adsorbate-free Ru (0001) facet, surface Ru atom (bonded to 9 Ru, and to O of the adsorbate; level with the adsorbate-free surface's top heavy atom; one of 2 alike) beside intact adsorbed Si(nPr)(OMe)3, surface concentration Γ = 0.63 nm⁻²; PBEsol ΔSCF on r²SCAN+rVV10 geometries (remark: its lab check passed, but had no case like this); Ru 3d5/2 BE (vs. EF, one-point calibration to experiment): 279.82 eV; ruthenium 3d5/2 core-electron binding energy shift (ΔCEBE) from the same level in the substrate: -0.18 eV